| formula | space group | theory | isotropic aggregate VS [km/s] | Debye temperature from elastic wave velocities [K] |
|---|---|---|---|---|
| Co4Si | I4/m | PBEsol | 3.123 | 480.1 |
| orthorhombic CaHAs | Pnma | LDA | 2.761 | 349.8 |
| cubic Zn4SiGeO8 | F-43m | rigid-ion Morse (force field) | 4.007 | 622.8 |
| trigonal Cu3Ag2Co3 | P3m1 | PBEsol | 2.463 | 355.1 |
| monoclinic Tl3Y3S3TeSe2 | Cm | PBEsol | 1.960 | 215.6 |
| monoclinic Al2Au2SSe3 | C2 | rVV10+U | 1.502 | 173.9 |
| cubic PtNi3Sc4Sb4 | P-43m | r2SCAN | 3.031 | 372.4 |
| monoclinic Pb4Se5S3 | Cm | PET-OMat-S (machine-learned potential) | 1.497 | 161.9 |
| orthorhombic CuPt2Ta | Pmmm | HSE06 | 2.399 | 325.1 |
| orthorhombic Ni3MnLu2Ge4 | C222 | SevenNet-0 (machine-learned potential) | 1.829 | 244.5 |
| Ga3AlAsSb3 | Pmm2 | PBEsol | 2.527 | 278.4 |
| tetragonal AgLi3Ru2Sc6 | I4mm | PET-OMat-S (machine-learned potential) | 2.427 | 297.4 |